1. amorphous InGaZnO4, O atom (bonded to 1 In, 1 Ga and 1 Zn; to 2 In, 1 Ga and 1 Zn without the defect; 2.47 Å from the defect) at interstitial H (charge -1; as H on metal; nearest metals In at 1.9 Å, In at 2.2 Å, Ga at 2.6 Å, Ga at 2.6 Å and Zn at 2.8 Å): HSE06 on r2SCAN geometries (remark: such values missed their lab check; a learned potential made the glass; usually not the lowest form at this charge) C_Q(¹⁷O) 4.26 MHz